First-principles data

DFT-PBEsol run on Ge2SnSiO8 in P1, neutral O monovacancy (site 2 of 8), 36-atom cell, from the pure elements finished: formation energy E_f = 3.0 eV